| compound | space group | system | method | defect formation energy at mid-gap [eV] |
|---|---|---|---|---|
| Tl₂GeSe₃ | No. 2 | antisite Se on the Tl sublattice (Se_Tl), Wyckoff position 2i (0.11, 0.44, 0.33), at the chemical potential limit that most favours the defect | r2SCAN+rVV10 with HSE06 band edges | 1.17 |